Computed values

According to r²SCAN, ordered Na$_{0.5}$Li$_{1.5}$Si$_{3}$ (space group Pnma, orthorhombic) has a B$_{0}$ of 54 GPa.

At the r²SCAN level, TlPt$_{3}$O$_{4}$ (space group Fm$\bar{3}$m, cubic) shows a B$_{0}$ of 179 GPa.

At the r²SCAN+rVV10 level, IrNb$_{9}$S$_{20}$ (space group P$\bar{1}$, triclinic) shows a B$_{0}$ of 42 GPa.

According to r²SCAN, HfRh$_{4}$Zn$_{2}$In (space group P4/mmm, tetragonal) has a B$_{0}$ of 191 GPa.

According to r²SCAN, WAlP (space group I4mm) has a B$_{0}$ of 187 GPa.

At the r²SCAN+U level, Cr$_{2}$Te$_{4}$O$_{11}$ (space group P2$_{1}$/c, monoclinic) shows a B$_{0}$ of 59 GPa.

At the r²SCAN level, Ca$_{2}$Zn$_{4}$Ga$_{3}$Sn (space group P$\bar{4}$m2, tetragonal) shows a B$_{0}$ of 62 GPa.

According to r²SCAN+U, PbFe2(P2O7)2 (space group P-1) has a B$_{0}$ of 79 GPa.

According to r²SCAN, Ca$_{2}$YNi$_{4}$Ga$_{2}$ (space group C2/m, monoclinic) has a B$_{0}$ of 79 GPa.

According to r²SCAN, Ca$_{3}$Ag$_{4}$Si$_{4}$ (space group Immm, orthorhombic) has a B$_{0}$ of 69 GPa.

At the r²SCAN level, SrLa$_{2}$In$_{9}$ (space group P4/mmm, tetragonal) shows a B$_{0}$ of 48 GPa.

According to r²SCAN, YZrAs (space group I4/mmm) has a B$_{0}$ of 92 GPa.

According to r²SCAN, InAlO3 (space group Pnma) has a B$_{0}$ of 220 GPa.

At the r²SCAN level, Ca$_{6}$ON$_{2}$F$_{3}$ (space group C2/m, monoclinic) shows a B$_{0}$ of 70 GPa.

According to r²SCAN+rVV10, Y$_{3}$Sb$_{2}$As (space group P$\bar{3}$m1, trigonal) has a B$_{0}$ of 71 GPa.

At the r²SCAN level, Ni$_{2}$PdSb (space group Pmmn, orthorhombic) shows a B$_{0}$ of 175 GPa.

According to r²SCAN, LaPd$_{2}$Zn$_{2}$ (space group I4/mmm, tetragonal) has a B$_{0}$ of 97 GPa.

At the r²SCAN level, YRu$_{2}$Zn$_{20}$ (space group Fd$\bar{3}$m, cubic) shows a B$_{0}$ of 106 GPa.

At the r²SCAN+rVV10 level, La$_{3}$Sb$_{2}$Se (space group Immm, orthorhombic) shows a B$_{0}$ of 62 GPa.

According to r²SCAN, Y$_{5}$Ag$_{4}$Zn (space group P4/mmm, tetragonal) has a B$_{0}$ of 71 GPa.

According to r²SCAN, Ni3RhAl4 (space group P4/mmm) has a B$_{0}$ of 186 GPa.

At the r²SCAN level, La2Mg4FeCu (space group Amm2) shows a B$_{0}$ of 46 GPa.

According to r²SCAN, Ba$_{3}$In$_{2}$Si$_{3}$ (space group Cmcm, orthorhombic) has a B$_{0}$ of 34 GPa.

At the r²SCAN level, Ir5ZnGa4 (space group P4/mmm) shows a B$_{0}$ of 245 GPa.

At the r²SCAN level, Sc$_{7}$SbS$_{5}$ (space group Cmcm, orthorhombic) shows a B$_{0}$ of 98 GPa.

At the r²SCAN level, MgNi3Sn2 (space group P6/mmm) shows a B$_{0}$ of 112 GPa.

At the r²SCAN level, LaMn$_{2}$Pt$_{3}$ (space group P6/mmm, hexagonal) shows a B$_{0}$ of 143 GPa.

According to r²SCAN, La4Ru3 (space group C2/m) has a B$_{0}$ of 62 GPa.

According to r²SCAN+rVV10, BiAlSe (space group P2$_{1}$/m, monoclinic) has a B$_{0}$ of 20 GPa.

At the r²SCAN level, Sr$_{3}$RuN$_{3}$ (space group P6$_{3}$/m, hexagonal) shows a B$_{0}$ of 65 GPa.

At the r²SCAN level, HfNi2B4 (space group Immm) shows a B$_{0}$ of 250 GPa.

According to r²SCAN+rVV10, Rb$_{2}$Sc$_{2}$Bi$_{2}$S (space group I4/mmm, tetragonal) has a B$_{0}$ of 31 GPa.